Simulation summary

[r²SCAN] diffusion of the interstitial F along the Σ11 (113)[1-10] symmetric tilt grain boundary in fluorite CoSi2 (remark: not checked against measurements; some host atoms leave their sites in the lowest form; not relaxed in its magnetic state): point-defect segregation energy from bulk CoSi2 (negative if exothermic) = -1.76 eV